We ran PET-OMat-S (machine-learned potential) on RuCoPtNi (space group Pmmm) and found that its cell volume per atom is 13 Å³ per atom.
We ran r²SCAN on LaPbAlNbO6 (space group P42/mmc) and found that its density of states within about 0.4 eV of the Fermi energy is 0.297 states/eV per atom and its ΔE vs. F$\bar{4}$3m order is 8.395 meV/atom.
When ordered Mg$_{0.5}$Cd$_{0.5}$Ge$_{0.5}$Si$_{0.5}$O$_{3}$ (space group R3) is calculated with PBE0@PBE, the calculated energy band gap is 5.6 eV.
We ran PBE on ordered Ta$_{0.5}$Nb$_{0.5}$N (space group Imm2) and found that its m$_{e}$* is 0.47 m0.
When NbAlB$_{4}$ (niobium aluminum boride) (space group Pmmm) (-1.2% biaxial strain in the (100) plane) is calculated with PBE, the maximum first-shell bond length around boron is 1.788 angstrom and the strain along the (100) plane normal is 0.455 %.
We ran PBEsol on NaAs (space group F-43m) and found that its density of states within about 0.2 eV of the Fermi energy is 2.054 states/eV per atom, its mean carrier speed at the Fermi energy is 2.640 10⁵ m/s and its relative energy vs. the P212121 polymorph is 1207 meV/atom.
We ran PBE on V4OsSb2 (space group I4/mcm) and found that its highest spin magnetic moment among all atomic sites is 0.680 μ_B.
We ran PBE+D3 on caesium oxide (Cs$_{2}$O) (space group R$\bar{3}$m) (+1.5% shear strain between [0001] and [1-100]) (remark: doubtful: it relaxed to a cell whose proportions differ from the given one's by over 8%) and found that its m$_{e}$* is 0.34 m0.
We ran PET-OMAD-S (machine-learned potential) on Hf$_{2}$N$_{2}$S (space group P6$_{3}$/mmc) (remark: without LO-TO splitting) and found that its ω$_{max}$(Γ) is 618 cm⁻¹.
Experiment gives unstrained ZnS (β, F-43m) a band gap of 3.54 eV (300 K). When 15R-zinc sulphide (space group R3m) (-1% uniaxial strain along [1-100]) is calculated with PBE, the calculated direct gap E$_{g}$,dir is 2.018 eV.
We ran PBE0 on KNaCl2 (space group P-3m1) (+1.5% biaxial strain in the (0001) plane) and found that its calculated direct gap E$_{g}$,dir is 6.958 eV.
When FeCaB$_{3}$O$_{7}$ (space group Cmme) is calculated with r²SCAN, the highest spin magnetic moment among all atomic sites is 4.150 μ_B.
We ran PBEsol on NbMoN$_{2}$ (niobium molybdenum nitride) (space group P$\bar{6}$m2) (at 5 GPa) and found that its cell parameter a is 2.877 angstrom, its lattice parameter c is 5.651 angstrom, its theoretical density is 8.889 g/cc, its ⟨d$_{NN}$⟩ is 2.172 angstrom, its distance from niobium to the closest atom in its first coordination shell is 2.199 angstrom and its maximum first-shell bond length around niobium is 2.199 angstrom.
We ran PBE on AlScO$_{3}$ (aluminum scandium oxide) (space group C2/m) (remark: doubtful: it includes the strain energy of another functional's geometry) and found that its enthalpy of formation is -3.2 eV atom⁻¹.
We ran PBE on titanium orthosilicate (TiSiO$_{4}$) (space group F$\bar{4}$3m) (remark: doubtful) and found that its hole effective mass m$_{h}$* harmonically averaged over directions is 1.686 m0.
When TiVO$_{4}$ (titanium vanadium oxide) (space group Cmmm) (-3% uniaxial strain along [010]) is calculated with RPBE, the net spin moment is 0.2 μB per atom.
When PtCu$_{2}$ intermetallic (space group I4/mmm) is calculated with LDA, the density of states within about 0.2 eV of the Fermi energy is 0.389 states/eV per atom and the mean carrier speed at the Fermi energy is 7.608 10⁵ m/s.
When HfCr$_{2}$CN$_{2}$ (space group P3m1) is calculated with PBEsol, the density of states within about 0.2 eV of the Fermi energy is 0.546 states/eV per atom, the DOS spin polarization near E$_{F}$ is 48.13 % and the highest spin magnetic moment among all atomic sites is 2.176 μ_B.
When Li4NbO4 (space group I4/m) is calculated with PET-OMat-S (machine-learned potential), the cell volume per atom is 11 Å³ per atom.
We ran GW (G0W0@PBE) on ordered Sc$_{0.5}$In$_{0.5}$N (space group P4/mmm) and found that its calculated direct gap E$_{g}$,dir is 1.047 eV.
In experiments on CdIn2Se4 (P-42m), the density is 5.54 g/cm³ (direct experimental density, not x-ray). When spinel cadmium indium selenide is calculated with PBE, the theoretical density is 5.631 g/cc, the ⟨d$_{NN}$⟩ is 2.724 angstrom, the cell parameter a is 11.58 angstrom and the Se-site bond length averaged over the 4 nearest neighbours is 2.766 angstrom.
We ran PBEsol on ZnSc$_{2}$O$_{4}$ (zinc scandium oxide) (space group Fd$\bar{3}$m) (+2% biaxial strain in the (001) plane, other dimensions held) and found that its ⟨d$_{NN}$⟩ is 2.070 angstrom, its distance from scandium to the closest atom in its first coordination shell is 2.111 angstrom and its maximum first-shell bond length around scandium is 2.127 angstrom.
When ordered H$_{2}$Mg$_{0.5}$Cd$_{0.5}$O$_{2}$ (space group C2/m) is calculated with LDA+U, the cell volume per atom is 8 Å³ per atom.
We ran PBEsol on NiZrO$_{3}$ (nickel zirconium oxide) (space group R$\bar{3}$) and found that its calculated direct gap E$_{g}$,dir is 1.316 eV.